HISS run on trigonal Cu2MgSrZn2 (P-3m1, #164) finished: cell volume per atom = 20.1 Å³/atom
r²SCAN+D3(BJ) run on 4H(a)-Se2Ta, -3% biaxial strain in the (0001) plane, other dimensions held finished: density of electronic states g(E) within roughly 0.4 eV on either side of the Fermi level = 0.613 states/eV per atom, ΔE vs. the undeformed cell = 29.67 meV per atom, average in-plane normal stress (+ tensile, − compressive) = -7.559 GPa